r²SCAN+rVV10 run on Ba2AuS (Pmmn) finished: plasma frequency = 2.52 eV, rms Fermi velocity = 4.04 ×10⁵ m/s, resistivity times mean free path = 32.4 ×10⁻¹⁶ Ω m², lowest plasma frequency = 1.51 eV, highest plasma frequency = 3.55 eV, resistivity times mean free path along best axis = 17.0 ×10⁻¹⁶ Ω m²